Calculated properties

- the aqueous cleavage of the Si-N bond of Si(NH2)3-N(SiH3)2 (a cluster model of silicon nitride) by water (helped by ethylenediamine), 3 further explicit waters, etchant at 1 mol/L, associative path: ωB97M-V/SMD//B3LYP-D4 (remark: this method missed its lab check) electronic energy of the pre-reaction complex with respect to the separated reactants -42.4 kJ mol⁻¹, Eel(TS1) − Eel(separated reactants) for Si–O bond formation with H transfer -4.0 kJ mol⁻¹, electronic energy of the first intermediate (adduct) relative to the separated reactants -24.2 kJ mol⁻¹, TS2 electronic energy (H transfer, vs. free reactants) -8.7 kJ mol⁻¹, Eel(INT2, adduct) − Eel(separated reactants) -65.7 kJ mol⁻¹, electronic energy of the third saddle point (Si-N breaking) relative to the separated-reactant limit 15.5 kJ mol⁻¹
- splitting of Zn(C2H5)2F* into co-products Zn(C2H5)F* and C2H5* on the (110) face of molybdenum: rev-vdW-DF2 (remark: this method puts whole depositions too far uphill; a bond is so stretched that an adsorbate may be little more than its pieces) ΔE_rxn (species adsorbed separately) -0.64 eV
- removal of one fluorine atom from an isolated TiF4(CO) molecule to leave TiF3(CO): B2GP-PLYP-D3(BJ)//ωB97X-D3(BJ) (remark: not checked against measurements) bond cleavage energy at 0 K 5.57 eV
- gas-phase reaction ReO3Br → ReO3 + Br: PBE0-D3(BJ) R(Re-Br_LG) in the reactant, LG = leaving group 2.369 Å, sum of Wiberg-Mayer bond orders to the leaving ligand 0.85, relaxed force constant of the bond that breaks 273 N/m, net charge on the dissociating ligand in the undissociated reactant from Bader analysis -0.35 e, De (frozen fragment geometries) 379 kJ mol⁻¹